Calculated properties

## LaGdCu2O2Te2 in P4mm
r²SCAN results
Te 5s PDOS per atom integrated over occupied states: 1.7
occupied Te 5s band center relative to the valence band maximum: -11.86 eV
Te 5p PDOS per atom integrated over occupied states: 4.8
occupied Te 5p band center relative to the valence band maximum: -3.39 eV

## Bi2Pt3Te2 in C2/m, no. 12
r²SCAN results
calculated Eg^SOC: 0.00 eV

## CoReF6 in R-3
r2SCAN+U results
on-site magnetic moment m_Co: 2.63 μ_B
on-site magnetic moment m_Re: -1.47 μ_B
on-site magnetic moment m_F: -0.04 μ_B

## HoTe2O5Cl in P-1, no. 2
r2SCAN+rVV10 results
formation energy from the elements: -2.0 eV atom⁻¹

## Fe2RhPt4Cu in P4mm
r²SCAN results
formation energy from the elements: -0.2 eV atom⁻¹

## In2BiLiO6 in R3, no. 146
r²SCAN results
mh* (ab plane): 4.5 mₑ
c-axis hole mass mh,c: 3.8 mₑ

## Mn7F16 in R-3
HSE results
calculated direct gap Eg^dir: 1.89 eV

## LaCu2Al10 in Fmmm
r²SCAN results
electronic DOS at the Fermi energy: 0.40 per eV per atom

## BaCs5Br6 in C2/m, no. 12
r2SCAN+rVV10 results
mean Bader atomic volume of cesium: 43.5 Å3
mean Bader atomic volume of barium: 30.6 Å3
mean Bader atomic volume of bromine: 49.0 Å3

## T′-phase neodymium cuprate
r²SCAN results
electron band mass: 0.81 mₑ

## SrCaCu10 in Pmmm
r²SCAN results
Cu 3d PDOS per atom integrated over occupied states: 9.8
EF-referenced center of mass of the occupied Cu 3d partial DOS: -3.12 eV

## TiZnSb2O6 in Pm, no. 6, 121Sb Mössbauer effect
r²SCAN results
mean IS (vs. InSb): -4.85 mm/s

## Nb2P4O15 in P-1, no. 2
r²SCAN results
mean Bader atomic volume of niobium: 9.5 Å3
mean Bader atomic volume of phosphorus: 2.8 Å3
mean Bader atomic volume of oxygen: 16.9 Å3

## InAu6Mn in C2/m, no. 12
r²SCAN results
elastic constant C44: 30.6 GPa
elastic constant C55: 17.8 GPa
elastic constant C66: 32.2 GPa
elastic constant C15: -10.5 GPa
elastic constant C25: -0.5 GPa
elastic constant C35: 3.6 GPa

## Ru2ZrP2 in I4/mmm, no. 139
r²SCAN results
shortest P–P distance: 2.23 Å
nearest-neighbour bond length d(Ru–P): 2.32 Å
nearest-neighbour bond length d(Zr–P): 3.01 Å

## Ce2Sb in I4/mmm
r2SCAN+rVV10 results
formation energy from the elements: -1.0 eV atom⁻¹

## Rh3ErSi2 in P6/mmm, no. 191
r²SCAN results
electronic DOS at the Fermi energy: 0.25 per eV per atom

## C36 Ni2Mg in P6_3/mmc, no. 194
r²SCAN results
compression modulus: 138 GPa

## CuK2H3 in Cmce, no. 64
r²SCAN results
nearest-neighbour bond length d(Cu–H): 1.64 Å
nearest-neighbour bond length d(K–H): 2.69 Å

## Chevrel-phase Mo6NdS8
r²SCAN results
mean Bader atomic volume of neodymium: 19.5 Å3
mean Bader atomic volume of molybdenum: 13.2 Å3
mean Bader atomic volume of sulfur: 22.5 Å3

## FeTa2 in P-3m1, no. 164
r²SCAN results
remark: With all its spins parallel, the crystal lies 11 meV per spin above this order in r2SCAN, which is far more than in the model. So its spins don't follow the model, and none of these values can be relied on
mean local plus induced spin moment per Fe atom: 1.21 μ_B

## Sn5Pd3Y2 in Cmc2_1, no. 36
r²SCAN results
Sn 5p PDOS per atom integrated over occupied states: 2.7
EF-referenced center of mass of the occupied Sn 5p partial DOS: -3.53 eV

## TiNbCP in P-3m1
r²SCAN results
plasma energy: 2.81 eV
root mean square (RMS) electron velocity on the Fermi surface: 4.41 ×10⁵ m/s
product of resistivity and mean free path: 28.9 ×10⁻¹⁶ Ω m²
lowest plasma frequency ωp: 2.76 eV
ωp,max: 2.91 eV
figure of merit ρλ along the optimal transport axis: 28.5 ×10⁻¹⁶ Ω m²

## RhYTeO6 in P-31c, no. 163
r2SCAN + spin-orbit coupling results
r2SCAN Eg w/ SOC: 2.58 eV